{"formula": "bare RuAl(110) surface", "case": "Cl atom (bonded to Al and 2 Ru of the surface) of reacted MoCl5 (split into Cl4Mo (on Al and Ru) and Cl (on Al and Ru)), coverage 1.00 × 10¹⁴ cm⁻²", "xc": "r2SCAN ΔSCF on r2SCAN+rVV10 geometries", "remark": "not checked against measurements; other products may be lower", "BE(Cl 2p3/2) + Φ(adsorbate-free surface) − BE(Cl 2p3/2, Cl bonded to H in HCl gas) [eV]": -3.68, "initial-state contribution to the Cl 2p3/2 core-level shift relative to Cl bonded to H in gas-phase HCl, with the work function of the adsorbate-free surface added [eV]": 0.68, "final-state contribution to the Cl 2p3/2 core-level shift relative to Cl bonded to H in gas-phase HCl, with the work function of the adsorbate-free surface added [eV]": -4.36}
{"formula": "0.25 ML O(fcc)/Ir(111)-(2×2)", "case": "Cl atom (in Cl2Si; bonded to Si) of reacted SiHCl3 (split into Cl2Si (on Ir and O), H (on O) and Cl (on Ir)), coverage 0.98 × 10¹⁴ cm⁻²", "xc": "PBEsol ΔSCF on r2SCAN+rVV10 geometries", "remark": "not checked against measurements; other products may be lower", "BE(Cl 2p3/2) + Φ(adsorbate-free surface) − BE(Cl 2p3/2, Cl bonded to Si in SiHCl3 gas) [eV]": -1.91}
{"formula": "hydroxylated α-Al2O3(0001) surface with 15.3 bridging OH groups per nm²", "case": "Cl atom (in Cl3HMoO; bonded to Mo; one of 3 alike) of the adsorbed product of the step O-MoCl4* + H2O → O-MoCl3(OH)* + HCl (earlier: MoCl5 binds at O-H and loses Cl as HCl), coverage 0.73 × 10¹⁴ cm⁻²", "xc": "PBEsol ΔSCF on r2SCAN+rVV10 geometries", "remark": "not checked against measurements; the product may have lower forms", "Cl 2p3/2 XPS chemical shift referenced to the Cl atom bonded to H in the free HCl molecule [eV]": -4.58}
{"formula": "bare Mo(110)", "case": "Cl atom (bonded to 3 Mo of the surface) of the adsorbed product of the step BCl3 → BCl2* + Cl*, coverage 0.89 per nm²", "xc": "PBEsol ΔSCF on r2SCAN+rVV10 geometries", "remark": "not checked against measurements; the product may have lower forms", "BE(Cl 2p3/2) + Φ(adsorbate-free surface) − BE(Cl 2p3/2, Cl bonded to B in BCl3 gas) [eV]": -2.65}
{"formula": "W(110) (clean surface)", "case": "Cl atom (in Cl4Ta; bonded to Ta, and to W of the surface; one of 3 alike) of reacted TaCl5 (split into Cl4Ta (on W) and Cl (on W)), coverage 0.88 × 10¹⁴ cm⁻²", "xc": "RPBE ΔSCF on r2SCAN+rVV10 geometries", "remark": "not checked against measurements; other products may be lower", "shift in chlorine 2p3/2 binding energy, referred to the vacuum level by adding the adsorbate-free surface's work function, from the average for nonequivalent Ta-bonded Cl atoms in TaCl5 vapor [eV]": -2.18}
{"formula": "Ru(0001) (clean surface)", "case": "Cl atom (bonded to Nb) of intact adsorbed NbCl5, coverage 0.99 × 10¹⁴ cm⁻²", "xc": "PBEsol ΔSCF on r2SCAN+rVV10 geometries", "remark": "not checked against measurements; a charge-transfer final state, so the main line may lie higher", "Cl 2p3/2 binding energy shift relative to Cl bonded to Nb in gas-phase NbCl5 (2.27 Å from its heavy neighbor), with the adsorbate-free surface's work function added [eV]": -3.36}
{"formula": "Si(100)-p(2×2) (clean, buckled dimers)", "case": "Cl atom (in Cl2Sn; bonded to Sn, and to Si of the surface; one of 2 alike) of reacted SnCl4 (split into Cl2Sn (on Si) and 2 × Cl (on Si)), coverage 0.85 × 10¹⁴ cm⁻²", "xc": "HSE06 ΔSCF on r2SCAN+rVV10 geometries", "remark": "not checked against measurements; other products may be lower", "Cl 2p3/2 XPS chemical shift referenced to the Cl atom bonded to Sn in the free SnCl4 molecule [eV]": -2.08}
{"formula": "amorphous HfO2 surface with OH at an areal density of 6.7 nm⁻²", "case": "Cl atom (bonded to Si; accepting an H bond from O; one of 3 alike) of intact adsorbed SiCl4, coverage 0.84 × 10¹⁴ cm⁻²", "xc": "r2SCAN ΔSCF on r2SCAN+rVV10 geometries", "remark": "not checked against measurements; one small patch, and a learned potential made the glass; at best metastable, as a reacted form is lower", "Cl 2p3/2 XPS chemical shift referenced to the Cl atom bonded to Si in the free SiCl4 molecule [eV]": -3.79, "ΔBE_initial(Cl 2p3/2) vs. Cl bonded to Si in SiCl4(g) [eV]": -2.42, "Cl 2p3/2 final-state shift (screening part only) vs. Si-bonded Cl in SiCl4(g) [eV]": -1.37}
{"formula": "α-cristobalite SiO2(101) surface with 4.9 single silanol groups per nm²", "case": "Cl atom (in Cl2HSi; bonded to Si; one of 2 alike) of the adsorbed product of the step O-H* + SiHCl3 → O-SiHCl2* + HCl, coverage 0.61 × 10¹⁴ cm⁻²", "xc": "r2SCAN ΔSCF on r2SCAN+rVV10 geometries", "remark": "not checked against measurements; the product may have lower forms", "Cl 2p3/2 XPS chemical shift referenced to the Cl atom bonded to Si in the free SiHCl3 molecule [eV]": -0.14, "ΔBE_initial(Cl 2p3/2) vs. Cl bonded to Si in SiHCl3(g) [eV]": 0.49, "Cl 2p3/2 final-state shift (screening part only) vs. Si-bonded Cl in SiHCl3(g) [eV]": -0.63}
{"formula": "bare Rh(111)", "case": "Cl atom (bonded to 3 Rh of the surface) of the adsorbed product of the step HfCl4 → HfCl3* + Cl*, coverage 1.01 per nm²", "xc": "r2SCAN ΔSCF on r2SCAN+rVV10 geometries", "remark": "not checked against measurements; the product may have lower forms", "BE(Cl 2p3/2) + Φ(adsorbate-free surface) − BE(Cl 2p3/2, Cl bonded to Hf in HfCl4 gas) [eV]": -2.46, "initial-state contribution to the Cl 2p3/2 core-level shift relative to Cl bonded to Hf in gas-phase HfCl4, with the work function of the adsorbate-free surface added [eV]": 0.81, "final-state contribution to the Cl 2p3/2 core-level shift relative to Cl bonded to Hf in gas-phase HfCl4, with the work function of the adsorbate-free surface added [eV]": -3.27}
{"formula": "bare NiAl(110)", "case": "Cl atom (bonded to Ni and 2 Al of the surface) of reacted SiH3Cl (split into SiH3 (on Ni) and Cl (on Al and Ni)), coverage 1.08 per nm²", "xc": "r2SCAN ΔSCF on r2SCAN+rVV10 geometries", "remark": "not checked against measurements; other products may be lower", "BE(Cl 2p3/2) + Φ(adsorbate-free surface) − BE(Cl 2p3/2, Cl bonded to Si in SiH3Cl gas) [eV]": -2.69, "initial-state contribution to the Cl 2p3/2 core-level shift relative to Cl bonded to Si in gas-phase SiH3Cl, with the work function of the adsorbate-free surface added [eV]": 0.82, "final-state contribution to the Cl 2p3/2 core-level shift relative to Cl bonded to Si in gas-phase SiH3Cl, with the work function of the adsorbate-free surface added [eV]": -3.51}
{"formula": "Al(111) (clean surface)", "case": "Cl atom (bonded to Al of the surface) of the adsorbed product of the step MoCl5 → MoCl4* + Cl*, coverage 0.91 × 10¹⁴ cm⁻²", "xc": "PBEsol ΔSCF on r2SCAN+rVV10 geometries", "remark": "not checked against measurements; the product may have lower forms", "BE(Cl 2p3/2) + Φ(adsorbate-free surface) − BE(Cl 2p3/2, Cl bonded to H in HCl gas) [eV]": -5.20}